Computed values

compound  system  method  remark  stable charge with the Fermi level at the VBM of monoclinic HfO2 [e]  stable charge with the Fermi level at the CBM of monoclinic HfO2 [e]
vacant O site near the interface of (001)-oriented monoclinic HfO2 on amorphous SiO2  m-HfO2, 2.5 Å from interface 1, 4×Hf coordination  HISS  one site in one model; shallow levels aren't counted  2  -2